Calculated properties

PaHfMoO6 [P-31c] by hybrid DFT (HSE06) => calculated lowest direct bandgap 3.12 eV
NaMnPdO4 [Imma, #74] by hybrid DFT (HSE06) => calculated lowest direct bandgap 2.45 eV